Computed values

Formula	Space group	Case	Method	Result	experiment
tetragonal tungsten trioxide	#129	Ti dopant on a W site, 1 in 8	r2SCAN meta-GGA	theoretical widest gap near the Fermi level 1.440 eV; theoretical gap between filled and empty levels 0.000 eV	WO3 (P21/c): band gap = 2.8 eV (n-type)
GaBSb2	R3m	neutral Ga-on-B antisite, 28-atom cell, from the pure elements	PET-OMat-S (machine-learned potential)	formation energy -1.6 eV	-